Calculated properties

Within DFT (PBEsol), the band of the bend of OH bonded to two Zr (the higher in wavenumber of 2 such; one mode per cell) at the reacting site before the step O-H* + O-HfCl3* → (O)2HfCl2* + HCl (earlier: HfCl4 binds at O-H and loses Cl as HCl) on ZrO₂(-111) (monoclinic, hydroxylated, 4.5 bridging OH/nm²) (1.3 nm² surface cell) (remark: not checked against measurements; rough, from few k-points) is found to have a total in-plane IR intensity per cell (both components added) of 85 km/mol. Within r2SCAN+rVV10, the band of the antisymmetric deformation of SiH3 bonded to Ge (2 modes per cell) at the reacting site before the step SiH3* → SiH* + H2(g) (at two bonded surface atoms (Ge-SiH3 and Ge-H)) on H/Si(110) (H-capped everywhere but the reacting site) (1.3 nm² surface cell) (remark: not checked against measurements) is found to have an IR intensity per cell with the field normal to the surface of 3.1 km/mol. Within r2SCAN+rVV10, the band of the antisymmetric Rh-N stretch of NH bonded to N and two Rh (one mode per cell) at the reacting site after the step N2H4 → NHNH2* + H* (N2H4 dissociates at a bond to H) on pristine Rh(111) slab (1.0 nm² surface cell) (remark: not checked against measurements; the product may have lower forms) is found to have an IR intensity per cell with the field normal to the surface of 0.0 km/mol. The band of the skeletal bend at N bonded to two C and two Ir (mixed with the antisymmetric Ir-N stretch of N bonded to two C and two Ir; skeletal bend at Ir bonded to 9 Ir and N; the lower in wavenumber of 2 such; one mode per cell) at the reacting site after the step SiMe3* → SiMe2* + Me* (earlier: SiMe3(NMe2) dissociates at its bond to NMe2) on bare Ir(111) (1.0 nm² cell) was studied in r2SCAN+rVV10 (remark: not checked against measurements; the product may have lower forms), where its IR intensity per cell with the field normal to the surface equals 0.0 km/mol. Within rev-vdW-DF2, the band of the Si-O stretch of OH bonded to Si (the lower in wavenumber of 2 such; one mode per cell) at the reacting site after the step O-SiMe3* + ZnEt2 → O-ZnEt* + SiMe3Et (earlier: SiMe3(NMe2) binds at O-H and loses NMe2 as HNMe2) on SiO₂(101) (α-cristobalite, 4.9 single silanols/nm²) (1.6 nm² surface cell) (remark: not checked against measurements; the product may have lower forms) is found to have an IR intensity per cell with the field normal to the surface of 85 km/mol. The band of the rock of NH2 bonded to two Si (one mode per cell) at the reacting site after the step N-H* + MoCl5 → N-MoCl4* + HCl on β-Si₃N₄(0001) with 6.0 NH₂/nm² and 6.0 NH/nm² (1.5 nm² surface cell) was studied in DFT (PBEsol) (remark: not checked against measurements; other bonds also changed, which the equation doesn't show; the product may have lower forms; less sure, as it couples to atoms that were held), where its IR intensity per cell with the field normal to the surface equals 7.2 km/mol. The band of the antisymmetric C-H stretch of CH3 bonded to Si (4 modes per cell) at the reacting site after the step SiMe3(NMe2) → SiMe3* + NMe2* on bare (010) surface of β-Ga₂O₃ (1.4 nm² surface cell) was studied in rev-vdW-DF2 (remark: not checked against measurements; the product may have lower forms), where its IR intensity per cell with the field normal to the surface equals 13 km/mol. Within r2SCAN+rVV10, the band of the rock of CH3 bonded to Si (the highest in wavenumber of 3 such; 3 modes per cell) at the reacting site after the step O-H* + SiMe3(NMe2) → O-SiMe3* + HNMe2 on (111)-oriented bixbyite Y₂O₃ with a hydroxylated surface (bridging OH: 3.1 nm⁻²) (1.9 nm² surface cell) (remark: not checked against measurements; the product may have lower forms) is found to have an IR intensity per cell with the field normal to the surface of 13 km/mol. Within rev-vdW-DF2, the band of the O-H stretch of OH bonded to Ga (one mode per cell) at the reacting site before the step O-AlCl2* + H2O → O-AlCl(OH)* + HCl (earlier: AlCl3 monomer binds at O-H and loses Cl as HCl) on amorphous InGaZnO4 with 6.9 OH per nm² (1.2 nm² cell) (remark: not checked against measurements; one small patch, and a learned potential made the glass) is found to have an IR intensity per cell with the field normal to the surface of 8.5 km/mol. Within DFT (PBEsol), the band of the twist of NH2 bonded to two Hf (one mode per cell) at the reacting site after the step N-H* + MoO2Cl2 → N-MoO2Cl* + HCl on aminated monoclinic HfO₂(001) with 3.8 bridging NH₂ and 3.8 bridging OH per square nanometre (1.1 nm² surface cell) (remark: not checked against measurements; the product may have lower forms; rough, from few k-points) is found to have a total in-plane IR intensity per cell (both components added) of 93 km/mol. The band of the Hf-N stretch of N bonded to two C and Hf (mixed with the rock of CH3 bonded to N; the higher in wavenumber of 2 such; one mode per cell) at the reacting site after the step Hf(NMe2)4 → Hf(NMe2)3* + NMe2* on Ru(0001) covered by a quarter monolayer of hcp-hollow O in a (2×2) structure (1.0 nm² surface cell) was studied in r2SCAN+rVV10 (remark: not checked against measurements; the product may have lower forms), where its IR intensity per cell with the field normal to the surface equals 0.0 km/mol. Within DFT (PBEsol), the band of the antisymmetric Ti-N stretch of N bonded to Mo and five Ti (mixed with the N-Mo stretch of Mo bonded to Cl, N and two O; the higher in wavenumber of 2 such; one mode per cell) at the reacting site after the step MoO2Cl2 → MoO2Cl* + Cl* on clean TiN(100) slab (1.2 nm² surface cell) (remark: not checked against measurements; the product may have lower forms) is found to have an IR intensity per cell with the field normal to the surface of 0.1 km/mol. The band of the bend of SiH bonded to two Cl and Si (the higher in wavenumber of 2 such; one mode per cell) at the reacting site after the step SiH2Cl2(g) → SiHCl2* + H* (at the two atoms of one dimer (bare Si and bare Si)) on bare Si₀.₇₅Ge₀.₂₅(001)-2×1 (2.4 nm² surface cell) was studied in DFT (PBEsol) (remark: not checked against measurements; the product may have lower forms), where its IR intensity per cell with the field normal to the surface equals 0.2 km/mol. Within r2SCAN+rVV10, the band of the C-H stretch of CH bonded to three C (the higher in wavenumber of 2 such; 3 modes per cell) at the reacting site after the step C-H* + Hf(NMe2)4 → C-Hf(NMe2)3* + HNMe2 on diamond(111) with each topmost C atom bonded to one H atom (0.9 nm² surface cell) (remark: not checked against measurements; the product may have lower forms) is found to have an IR intensity per cell with the field normal to the surface of 11 km/mol. Within DFT (PBEsol), the band of the symmetric C-H stretch of CH3 bonded to N (2 modes per cell) at the reacting site after the step Si-H* + Hf(NEtMe)4 → Si-Hf(NEtMe)3* + HNEtMe on Si₀.₅Ge₀.₅(100)-(2×1):H (one H bonded to each dimer atom) (1.2 nm² surface cell) (remark: not checked against measurements; one random arrangement of the alloy; the product may have lower forms) is found to have an IR intensity per cell with the field normal to the surface of 3.4 km/mol. Within rev-vdW-DF2, the band of the symmetric Mo-O stretch of O bonded to Cu and Mo (one mode per cell) at the reacting site after the step MoO2Cl2 → MoO2Cl* + Cl* on pristine Cu(111) slab (0.9 nm² surface cell) (remark: not checked against measurements; the product may have lower forms) is found to have an IR intensity per cell with the field normal to the surface of 3.7 km/mol.